| Formula | Symmetry | Case | Functional | Remark | Result |
|---|---|---|---|---|---|
| LiPdAgH3 | P3m1 | - | r²SCAN | - | mean atomic volume 9 A^3/atom |
| CsAg₂PS₄ | C2/c, No. 15 | - | r2SCAN+rVV10 | - | highest value of the Brillouin figure n⁷p²/(ρv) 1977.8 10⁻⁹ m² s/kg; mean refractive index change per unit pressure 76.94 10⁻³ per GPa; maximum stress-optic constant C 83.58 per TPa; max. AOFM for longitudinal acoustic waves 528.4 10⁻¹⁵ s³/kg |
| Tl₃NbO₄ | Ama2, No. 40 | - | r²SCAN | - | mean atomic volume 21 A^3/atom |
| PrTiO2N | P212121 | - | r2SCAN+rVV10 | 4f levels left out | computed minimum direct energy gap 1.94 eV |
| CsKO | C2/m, No. 12 | - | r²SCAN | - | conduction-band effective mass 0.43 m_0 |
| HfBeAs₂ | P3m1, No. 156 | - | r²SCAN | - | mean atomic volume 19 A^3/atom |
| Li₃Ag₂H₂ | R-3m, No. 166 | - | r2SCAN, for the best-conducting or the mean polarisation | - | photon energy at which the imaginary part of the interband dielectric function reaches 1 (highest-conductivity polarization or polarization average) 0.41 eV; lowest plasmon energy (best-conducting or mean polarization) 3.18 eV |
| RbInC₂O₆ | R-3c, No. 167 | temperature: 300 | Boltzmann equation in PET-MAD, on a structure that the potential relaxed and DFT didn't | - | mean lattice thermal conductivity κ_L at room temperature (BTE, machine learning potential) 1.41 W/mK; mean lattice contribution to the thermal conductivity at room temperature with all elements monoisotopic (Boltzmann equation, machine-learnt potential) 1.42 W/mK; mean relative phonon linewidth at room temperature (BTE, machine-learning potential) 4.5 %; relative coherence contribution to the lattice thermal conductivity at room temperature (BTE, machine-learned potential) 24 %; fractional four-phonon scattering rate Γ_4/Γ_tot of heat-carrying phonons at room temperature from the Boltzmann transport equation (BTE) using an ML interatomic potential 23 %; phonon MFP at 50% of cumulative κ_L at room temperature from the Boltzmann transport equation with an MLIP 9.5 nm |